Q: What does LDA give for GaBP2 (11-20) (space group #160) (3.5 Å thick film)?
A: The ionization potential is 5.84 eV.

Task: estimate the PBE result for Heusler Co2FeGe (110) (space group #225) (8.0 Å thick film).
Answer: calculated band gap 0.00 eV

Task: estimate the PBEsol result for substitutional As on the S site (site 1 of 2) in Mg4S2SeTe (space group #74) (1/8 substitution) (remark: doubtful).
Answer: net spin moment of the cell 0.219 μB and largest spin moment on one atom 0.062 μB

Q: What does PBEsol give for dititanium carbide (space group #141)?
A: The lattice constant a is 6.048 Å and the lattice constant c is 8.534 Å.